crystal & symmetry & system & method & remark & result \\
\hline
zinc-blende SiGe & F-43m & Cr on Si's site, an ordered alloy, in its lowest form at each charge & DD-r2SCAN & not checked against measurements & isotropic elastic dipole in charge state 0 (positive for lattice expansion) 2.6 eV \\
amorphous InGaZnO_x (In/Ga/Zn molar ratio 1/3/6) & - & Zn atom (neighbours O at 2.00, 2.01 and 2.03 Å; nearest metal Zn at 2.83 Å; 2.19 Å from the defect) at an O vacancy holding one H (charge 0; as H on metal; the missing O was bonded to 1 Ga and 3 Zn; nearest metals Zn at 1.8 Å, Ga at 1.9 Å, Zn at 2.2 Å, Zn at 2.7 Å and Zn at 3.5 Å) & LAK on r2SCAN geometries & a learned potential made the glass; it may ionize in a larger cell; this form is never the stable one in HSE06 & integrated s spin density within the atom's PAW sphere 0.029 electrons; spin-up minus spin-down p occupancy of the atom's PAW sphere 0.021 electrons; net spin of d character in the atom's projector augmented-wave sphere 0.006 electrons \\